orthorhombic IrPdB in Fdd2, r2SCAN structure, axes c < a < b | LAK | areal ballistic conductance for transport normal to the (001) plane: 0.487 ×10¹⁵ S/m² | areal ballistic conductance for transport normal to the (100) plane: 0.480 ×10¹⁵ S/m² | areal ballistic conductance for transport normal to the (010) plane: 0.327 ×10¹⁵ S/m² | areal ballistic conductance for transport normal to the (110) plane: 0.437 ×10¹⁵ S/m² | areal ballistic conductance for transport normal to the (101) plane: 0.479 ×10¹⁵ S/m² | areal ballistic conductance for transport normal to the (011) plane: 0.451 ×10¹⁵ S/m²
CaCu5-type SrCu5 | r²SCAN + SOC (remark: not checked against measurements) | areal ballistic conductance for transport normal to the (0001) plane: 0.847 ×10¹⁵ S/m² | areal ballistic conductance for transport normal to the (10-10) plane: 0.557 ×10¹⁵ S/m² | areal ballistic conductance for transport normal to the (11-20) plane: 0.582 ×10¹⁵ S/m² | areal ballistic conductance for transport normal to the (10-11) plane: 0.789 ×10¹⁵ S/m² | ballistic conductance per area, mean over all planes: 0.695 ×10¹⁵ S/m²